{"compound": "intermetallic Co3Cu3Sn2", "space_group": "#38", "system": "biaxially strained by -4.5% in the (001) plane", "method": "SevenNet-l3i5 (machine-learned potential)", "E_strain [meV atom⁻¹]": 28.70, "average in-plane normal stress (+ tensile, − compressive) [GPa]": -7.079}
{"compound": "Mg5ZnO6 (magnesium zinc oxide)", "space_group": "#12", "system": "biaxially strained by -1.2% in the (001) plane", "method": "rigid-ion Morse (force field)", "E_strain [meV atom⁻¹]": 2.954, "average in-plane normal stress (+ tensile, − compressive) [GPa]": -4.304}
{"compound": "MnB2 (manganese boride)", "space_group": "#191", "system": "biaxially strained by +0.8% in the (0001) plane", "method": "PET-OMat-S (machine-learned potential)", "E_strain [meV atom⁻¹]": 2.237, "average in-plane normal stress (+ tensile, − compressive) [GPa]": 5.886}
{"compound": "WS3 (tungsten sulfide)", "space_group": "#221", "system": "biaxially strained by +2.4% in the (111) plane", "method": "rev-vdW-DF2", "remark": "doubtful", "E_strain [meV atom⁻¹]": 10.22}
{"compound": "CoAuNi2Si4 (cobalt gold nickel silicide)", "space_group": "#6", "system": "-3% biaxial (001) strain at constant perpendicular cell length", "method": "PET-OMAD-S (machine-learned potential)", "E_strain [meV atom⁻¹]": 31.26, "average in-plane normal stress (+ tensile, − compressive) [GPa]": -14.20}
{"compound": "Hf4Al2CN", "space_group": "#164", "system": "biaxially strained by +1.5% in the (0001) plane", "method": "PET-MAD-S 1.6 (machine-learned potential)", "E_strain [meV atom⁻¹]": 6.782, "average in-plane normal stress (+ tensile, − compressive) [GPa]": 4.421}
{"compound": "TaMo3S5Se3", "space_group": "P3m1", "system": "+2% biaxial strain in the (0001) plane", "method": "r²SCAN+D3(BJ)", "E_strain [meV atom⁻¹]": 11.62, "average in-plane normal stress (+ tensile, − compressive) [GPa]": 4.872}
{"compound": "rutile TiO2", "space_group": "P42/mnm", "system": "+1% uniaxial strain along [001]", "method": "revPBE", "E_strain [meV atom⁻¹]": 1.188, "uniaxial stress (tension positive) [GPa]": 3.499}
{"compound": "rocksalt AgBr", "space_group": "#225", "system": "biaxially strained by +0.5% in the (111) plane", "method": "GFN1-xTB (tight binding)", "E_strain [meV atom⁻¹]": 0.114, "average in-plane normal stress (+ tensile, − compressive) [GPa]": 0.136}
{"compound": "NdRh3C (neodymium rhodium carbide)", "space_group": "#221", "system": "+1.5% biaxial (001) strain at constant perpendicular cell length", "method": "DFT (r2SCAN)", "E_strain [meV atom⁻¹]": 8.468, "average in-plane normal stress (+ tensile, − compressive) [GPa]": 6.131}
{"compound": "intermetallic LaPt4In", "space_group": "#216", "system": "biaxially strained by +0.5% in the (001) plane", "method": "MACE-MPA-0 (machine-learned potential)", "E_strain [meV atom⁻¹]": 0.480, "average in-plane normal stress (+ tensile, − compressive) [GPa]": 0.785}
{"compound": "α-quartz SiO2", "system": "+2.4% biaxial (0001) strain at constant perpendicular cell length", "method": "PET-OMat-S (machine-learned potential)", "E_strain [meV atom⁻¹]": 4.293, "average in-plane normal stress (+ tensile, − compressive) [GPa]": 2.058}
{"compound": "MgZnO2 (magnesium zinc oxide)", "space_group": "#8", "system": "uniaxial [010] strain of +2.4%, laterally clamped", "method": "DFT (PBEsol)", "E_strain [meV atom⁻¹]": 4.185, "uniaxial stress (tension positive) [GPa]": 4.963}
{"compound": "TaWTiN3 (tantalum tungsten titanium nitride)", "space_group": "#8", "system": "uniaxial [010] strain of +1%, laterally clamped", "method": "CHGNet 0.3.0 (machine-learned potential)", "E_strain [meV atom⁻¹]": 1.148, "uniaxial stress (tension positive) [GPa]": 3.394}
{"compound": "intermetallic TiMoAl6", "space_group": "#123", "system": "-3.6% biaxial (001) strain at constant perpendicular cell length", "method": "EAM (force field)", "remark": "doubtful: it relaxed to a cell whose proportions differ from the given one's by over 8%", "E_strain [meV atom⁻¹]": 22.90, "average in-plane normal stress (+ tensile, − compressive) [GPa]": -7.606}
{"compound": "Rb2CrF6", "space_group": "Fm-3m", "system": "+3% biaxial strain in the (001) plane, other dimensions held", "method": "MACE-MPA-0 (machine-learned potential)", "E_strain [meV atom⁻¹]": 2.174, "average in-plane normal stress (+ tensile, − compressive) [GPa]": 0.702}
{"compound": "bcc Fe", "space_group": "Im-3m", "system": "-3.6% uniaxial strain along [001]", "method": "EAM (force field)", "E_strain [meV atom⁻¹]": 6.050, "uniaxial stress (tension positive) [GPa]": -4.305}
{"compound": "GeSi4C5", "space_group": "#160", "system": "biaxially strained by +1.5% in the (0001) plane", "method": "PET-OMat-S (machine-learned potential)", "E_strain [meV atom⁻¹]": 7.956, "average in-plane normal stress (+ tensile, − compressive) [GPa]": 7.600}
{"compound": "Ba2MnSnO6 (barium manganese tin oxide)", "space_group": "#164", "system": "-0.5% [0001] uniaxial strain", "method": "MACE-MPA-0 (machine-learned potential)", "E_strain [meV atom⁻¹]": 0.240, "uniaxial stress (tension positive) [GPa]": -0.974}
{"compound": "Sc2YN3 (scandium yttrium nitride)", "space_group": "#139", "system": "biaxially strained by -0.8% in the (001) plane", "method": "PET-OMat-S (machine-learned potential)", "E_strain [meV atom⁻¹]": 1.994, "average in-plane normal stress (+ tensile, − compressive) [GPa]": -3.210}
{"compound": "cubic Ti2C", "system": "biaxially strained by +0.5% in the (001) plane", "method": "PET-OMat-S (machine-learned potential)", "E_strain [meV atom⁻¹]": 0.261, "average in-plane normal stress (+ tensile, − compressive) [GPa]": 0.648}
{"compound": "TiSi3O8", "space_group": "#156", "system": "uniaxial [1-100] strain of +2.4%, laterally clamped", "method": "rigid-ion Morse (force field)", "E_strain [meV atom⁻¹]": 5.781, "uniaxial stress (tension positive) [GPa]": 4.135}
{"compound": "Sn2GeSi", "space_group": "#115", "system": "biaxially strained by -1% in the (001) plane", "method": "DFT (PBEsol)", "E_strain [meV atom⁻¹]": 1.687, "average in-plane normal stress (+ tensile, − compressive) [GPa]": -0.974}
{"compound": "intermetallic MnFePd6", "space_group": "#225", "system": "biaxially strained by +3% in the (001) plane", "method": "CHGNet 0.3.0 (machine-learned potential)", "E_strain [meV atom⁻¹]": 5.295, "average in-plane normal stress (+ tensile, − compressive) [GPa]": 1.716}